DFT results

layer of atomic H on the stepped Mo(321) surface, 14.4 at./nm² of H
functional: RPBE on rescaled rev-vdW-DF2 geometries
remark: the same calculation in rev-vdW-DF2 missed its lab check on pure metals
mean adsorption energy per H atom (H taken from gaseous ½ H2, negative if exothermic): -0.52 eV